With rev-vdW-DF2, we obtain for CH2C(C)C(C)CH adsorbed on Ru(10-11) a minimum bond length from adsorbed-species carbon to surface ruthenium of 2.04 Å, a longest intra-adsorbate C-C bond length of 1.49 Å and a C-H bond length of the adsorbed species of 1.10 Å.